| crystal | space group | case | functional | remark | result |
|---|---|---|---|---|---|
| GaBP2 | No. 156 | (11-20) face, 5.3-Å-thick slab | PBE | doubtful: the gap is so narrow that the bands may be crossed or inverted | computed minimum direct energy gap 0.389 eV |
| MgCd2Se3 | No. 4 | substitutional Cu impurity at the Mg site, sublattice concentration 1/4 | HSE06 | - | computed max. energy gap near E_F 1.669 eV; computed highest occupied to lowest unoccupied eigenvalue gap 0.000 eV |